{"formula": "Y₃GaS₆", "sg": "Cmc2₁", "case": "P incorporated on the S sublattice", "xc": "the study of a defect (r²SCAN, against HSE06's band edges)", "defect formation energy E_f (E_F at midgap, most favorable chemical potentials) [eV]": 1.39}
{"formula": "Ti4CoBe3", "sg": "R-3m", "case": "(10-10) surface", "xc": "r²SCAN", "surface energy σ [J m⁻²]": 2.55}
{"formula": "ScZrCo2Si2", "sg": "Pmc21", "xc": "r²SCAN", "density ρ [g/cm3]": 5.82, "energy above the lowest-energy combination of other phases [meV atom⁻¹]": -1, "crystal binding energy relative to isolated atoms [eV atom⁻¹]": 5.55, "electronic DOS g(E_F) [per eV per atom]": 0.24}
{"formula": "Ca₂Sc₅O₉", "sg": "C2/m", "case": "(102̄) slab", "xc": "r²SCAN", "E_vac − E_F [eV]": 3.37}
{"formula": "Rb₃TlCu₂Nb₂O₂Te₆", "sg": "P2₁", "xc": "r²SCAN", "G [GPa]": 6, "Young's modulus of elasticity [GPa]": 16}
{"formula": "CaRh₅P₃", "sg": "P4/nmm", "xc": "r²SCAN", "average volume per atom [A^3/atom]": 15.4}
{"formula": "Ba₂₄BeHf₅O₃₆", "sg": "P1̄", "case": "(11̄1) slab", "xc": "r²SCAN", "surface energy σ [J m⁻²]": 0.62}
{"formula": "Ti₂CoPd₅", "sg": "Pmmm", "case": "neutral Ti vacancy", "xc": "r²SCAN", "change in total cell magnetization due to one vacancy [μB]": 3.59}
{"formula": "CsKCa6Ge2As2", "sg": "P2/m", "xc": "r²SCAN", "average volume per atom [A^3/atom]": 34.0}
{"formula": "Rb₂CrSe₃", "sg": "C2/m", "xc": "r²SCAN+rVV10", "G [GPa]": 7, "Young's modulus of elasticity [GPa]": 19}
{"formula": "spinel CdCr₂O₄", "sg": "Fd3̄m", "case": "(100) slab", "xc": "r²SCAN", "remark": "may be polar", "surface energy σ [J m⁻²]": 1.59}
{"formula": "ScInSe₂", "sg": "P6₃/mmc", "case": "(0001) slab", "xc": "r²SCAN", "remark": "may be polar", "surface energy σ [J m⁻²]": 0.52}
{"formula": "Sr₃MgCdSb₂Te₂", "sg": "P3m1", "case": "(0001) slab", "xc": "r²SCAN+rVV10", "surface energy σ [J m⁻²]": 0.61}
{"formula": "Bi₂CrV₂WO₁₄", "sg": "P1̄", "case": "(001) slab", "xc": "band alignment in G0W0 (on r²SCAN's bands)", "IP (G0W0) [eV]": 10.09, "one-shot GW electron affinity at the most stable facet [eV]": 7.52}
{"formula": "BaScSi", "sg": "P4/nmm", "case": "(001) slab", "xc": "r²SCAN+rVV10", "E_vac − E_F [eV]": 2.59}
{"formula": "MgAg₇BeIn₂₃As₁₆Se₁₆", "sg": "P4̄2m", "xc": "HSEsol", "average volume per atom [A^3/atom]": 27.0}